Computed values

HSE06 on r2SCAN geometries predicts that an In atom (neighbours O at 2.08, 2.08, 2.13, 2.15 and 2.52 Å; nearest metal Ga at 3.14 Å; 2.33 Å from the defect) at an O vacancy (charge +1; the missing O was bonded to 2 In and 1 Ga; nearest metals Ga at 1.7 Å, In at 2.3 Å, In at 2.3 Å, Ga at 3.3 Å and Zn at 3.3 Å) in low-density amorphous InGaZnO4 (4.75 g/cm³) (remark: not checked against measurements; a learned potential made the glass; this method's Ga and In couplings were 30 to 70% too small in two measured radicals; the isotropic part lacks core polarization; this form is never the stable one in HSE06) has an isotropic ¹¹⁵In hyperfine coupling of 389 MHz, a principal ¹¹⁵In hyperfine value (smallest in size) of 381 MHz, a principal ¹¹⁵In hyperfine value (middle in size) of 383 MHz and a principal ¹¹⁵In hyperfine value (largest in size) of 403 MHz.

HSE06 on r2SCAN geometries predicts that an In atom (neighbours O at 2.06, 2.11, 2.12, 2.28 and 2.37 Å; nearest metal In at 3.20 Å; 2.33 Å from the defect) at an O vacancy (charge +1; the missing O was bonded to 2 In and 1 Ga; nearest metals In at 2.1 Å, In at 2.3 Å, Ga at 3.3 Å, In at 3.4 Å and In at 3.6 Å) in amorphous In-Ga oxide (In:Ga = 1:1) (remark: not checked against measurements; a learned potential made the glass; it may ionize in a larger cell; this method's Ga and In couplings were 30 to 70% too small in two measured radicals; the isotropic part lacks core polarization; this form is never the stable one in HSE06) has an isotropic ¹¹⁵In hyperfine coupling of 508 MHz, a principal ¹¹⁵In hyperfine value (smallest in size) of 499 MHz, a principal ¹¹⁵In hyperfine value (middle in size) of 500 MHz and a principal ¹¹⁵In hyperfine value (largest in size) of 526 MHz.